Computed values

elementary step cyclo[C(C(CH2)2)CCHC(CH3)CHCH]* + O* -> cyclo[C(C(CH)(CH2))CCHC(CH3)CHCH]* + OH* on the Ru(10-15) surface by r2SCAN+rVV10//rev-vdW-DF2 (remark: not checked against measurements) => reaction energy (each species adsorbed separately) 0.03 eV